DFT results

crystal; symmetry; system; theory; remark; surface energy [J/m²]
W3Si4; I4/mmm; (112) surface; r2SCAN; -; 2.62
tetragonal BiLaO2I2; P4mm; (103) surface plane; r2SCAN+D4; -; 0.47
orthorhombic Au5Mn; Pmmn; (101) surface plane; r2SCAN; -; 1.09
orthorhombic NiMg4La; Pmma; (210) surface plane, no spin; r2SCAN; -; 0.94
hexagonal Ag5Mg; P-62m; (10-10) surface plane; r2SCAN; -; 1.08
NbIrGe; Pnma; (112) surface; r2SCAN; -; 1.90
chalcopyrite copper aluminum disulfide; -; (211) surface plane; r2SCAN; -; 0.75
rhombohedral In3AsSe3; R3m; (0001) surface plane; r2SCAN+rVV10; -; 0.32
orthorhombic CoTaB2; Pnma; (112) surface plane, no spin; r2SCAN; -; 3.21
Mg2Ga5; I4/mmm; (101) surface; r2SCAN; -; 0.79
monoclinic CaTe2O5; P21/c; (110) surface plane; r2SCAN; -; 0.41
monoclinic NiMgAs2O7; P21/c; (12-2) surface plane; r2SCAN+U; -; 0.93
chalcopyrite zinc tin arsenide; -; (001) surface plane; r2SCAN; -; 0.74
monoclinic PtZnNa2O4; P2/m; (001) surface plane; r2SCAN; -; 1.15
tetragonal MnAg2GeS4; I-4; (101) surface plane; r2SCAN; may be polar; 0.49
tetragonal Pd4Rh2Nd2B; P4/mmm; (111) surface plane; r2SCAN; -; 1.73
cubic InEr3N; Pm-3m; (110) surface plane; PBEsol; -; 1.63
monoclinic AlGe3C3N; Pm; (10-1) surface plane; r2SCAN; may be polar; 2.43
triclinic Mo3MgS4; P-1; (010) surface plane; r2SCAN; -; 0.37
AgHg2BS4; Pmn21; (110) surface; r2SCAN+rVV10; -; 0.35
Sc2RuIn; Fm-3m; (100) surface; r2SCAN; -; 1.24
Dy2ZnS4; Pnma; (101) surface; r2SCAN+rVV10; -; 0.83
tetragonal calcium lanthanum sulfide (CaLa2S4); I-42d; (213) surface plane; r2SCAN+rVV10; -; 0.92
trigonal Ru6Zr5Mg; P-3m1; (10-13) surface plane; r2SCAN; -; 2.53
monoclinic NiNb2As; P21/m; (012) surface plane, no spin; r2SCAN; -; 1.81
tetragonal Ga7CuSr2; P-4m2; (112) surface plane; r2SCAN; -; 0.80
KZn2(BO3)Cl2; R32; (0001) surface, another cut; r2SCAN; may be polar; 1.16
Sc4CoZn3; P4/mmm; (110) surface; r2SCAN; -; 1.52
tetragonal BeCd3Te4; I-42m; (103) surface plane; r2SCAN+rVV10; -; 0.55
double perovskite SmBa2SbO6; -; (210) surface plane; r2SCAN+rVV10; -; 1.52
CaNb2O(P4O13)(P2O7); C2/m; (110) surface; r2SCAN; -; 0.79
Ni2Si; I4/mmm; (114) surface, no spin; r2SCAN; -; 1.66